{"formula": "cubic BSb", "case": "carriers: both", "xc": "PBEsol, with HSE06's band energies", "ambipolar electron-hole mobility [cm2/V·s]": 758}